First-principles data

Task: estimate the r2SCAN on r2SCAN+rVV10 geometries result for a freestanding (110)-oriented tetragonal HfO2 (P42/nmc) thin film with a thickness of 2 cation layers (indexed on a 3.6 × 3.6 × 5.2 Å cell, in-plane lattice relaxed, with areas as cut, bare) (remark: not checked against measurements).
Answer: relative energy of the parent bulk polymorph, referenced to bulk monoclinic P21/c 147.5 meV per cation

Task: estimate the PBEsol on r2SCAN+rVV10 geometries result for a substrate-free ZrO2 film with a thickness of 3 cation layers, cut parallel to the (001) plane of the polar Pca21 crystal (polar axis c, bare) (remark: not checked against measurements).
Answer: relative energy of the parent bulk polymorph, referenced to bulk monoclinic P21/c 52.3 meV per cation